Calculated properties

Task: estimate the r2SCAN+rVV10 result for tetragonal SnMg4O5 (I4/m).
Answer: mass density 3.75 g/cm^3, decomposition energy (negative if stable) 138 meV/atom and cohesive energy (E_coh) 5.07 eV/atom

Task: estimate the DFT-r2SCAN result for Sr2NiGa5Si (Cmcm).
Answer: mass density 5.56 g/cm^3, decomposition energy (negative if stable) 106 meV/atom, cohesive energy (E_coh) 3.45 eV/atom and DOS(EF) 0.37 per eV per atom

Task: estimate the r2SCAN+rVV10 result for monoclinic ZrPb2O5 (P21/c).
Answer: mass density 8.54 g/cm^3, decomposition energy (negative if stable) 58 meV/atom and cohesive energy (E_coh) 5.39 eV/atom

Q: What does DFT-r2SCAN give for tetragonal WSi (P4/nmm)?
A: The mass density is 12.58 g/cm^3, the decomposition energy (negative if stable) is 6 meV/atom, the cohesive energy (E_coh) is 6.55 eV/atom and the DOS(EF) is 0.19 per eV per atom.

Q: What does r2SCAN+U give for tetragonal Mn2MgO4 (I41/amd)?
A: The mass density is 4.30 g/cm^3 and the decomposition energy (negative if stable) is -5 meV/atom.

Task: estimate the r2SCAN+U result for orthorhombic MoTiCrAuO6 (Pmmm).
Answer: mass density 6.28 g/cm^3 and decomposition energy (negative if stable) 247 meV/atom

Q: What does r2SCAN+rVV10 give for ZnGeSiO5 (C2/c)?
A: The mass density is 4.80 g/cm^3, the decomposition energy (negative if stable) is 48 meV/atom and the cohesive energy (E_coh) is 5.35 eV/atom.

Q: What does r2SCAN+rVV10 give for Y6TiF22 (P-1)?
A: The mass density is 4.43 g/cm^3, the decomposition energy (negative if stable) is 45 meV/atom and the cohesive energy (E_coh) is 6.09 eV/atom.

Task: estimate the r2SCAN+rVV10 result for orthorhombic IrPt2CoTe6 (Pmn21).
Answer: mass density 10.26 g/cm^3, decomposition energy (negative if stable) 84 meV/atom, cohesive energy (E_coh) 4.28 eV/atom and DOS(EF) 0.32 per eV per atom

Task: estimate the DFT-r2SCAN result for hexagonal Sc4YN5 (P63/mmc).
Answer: mass density 4.70 g/cm^3, decomposition energy (negative if stable) 61 meV/atom and cohesive energy (E_coh) 6.49 eV/atom

Task: estimate the DFT-r2SCAN result for rhombohedral Zr2MgLuSrN5 (R3m).
Answer: mass density 6.85 g/cm^3, decomposition energy (negative if stable) 36 meV/atom and cohesive energy (E_coh) 5.96 eV/atom

Q: What does DFT-r2SCAN give for monoclinic Ca10Cs5Br2Cl2F21 (C2)?
A: The mass density is 3.76 g/cm^3, the decomposition energy (negative if stable) is 46 meV/atom and the cohesive energy (E_coh) is 4.91 eV/atom.